Computed values

crystal, case, theory, remark, result
short-circuited Rh(111)/Hf0.5Zr0.5O2(111)/Rh(111) capacitor with the film in the ferroelectric Pca2_1 phase, "6 cation planes thick, ordered alloy, fcc Rh strained to fit the film, abrupt single-domain model, polarization counted from cubic fluorite, polarized from bottom to top, with one O vacancy just under cation plane 3 from the bottom (by its place in the cubic fluorite), on a site that is threefold in the bulk, one per 45 Å², neutral cell", PBEsol on r2SCAN+rVV10 geometries, not checked against measurements; includes a local reversal of the film's polarization; the defect may be spread over several sites; includes a change in the film far from the defect; includes a slide or shear of the stack; includes the electrode's rearranging, "formation energy of a vacancy with respect to O2 at 0 K, without correction 4.33 eV"
a shorted capacitor of wurtzite Al0.67Sc0.33N (0001) between Pt(111) electrodes, "8 cation planes thick, ordered alloy with zigzag chains of the rarer cation, fcc Pt strained to fit the film, abrupt single-domain model, polarized from bottom to top, with one N vacancy in the layer of cation plane 7 from the bottom, one per 55 Å², neutral cell", r2SCAN+rVV10, not checked against measurements, "formation energy of a vacancy with respect to N2 at 0 K, without correction 3.79 eV; Bader electron transfer ΔN (defect → bottom-electrode atoms) 0.07; number of electrons accepted from the defect by the atoms of the top electrode itself, from Bader charge analysis 0.34"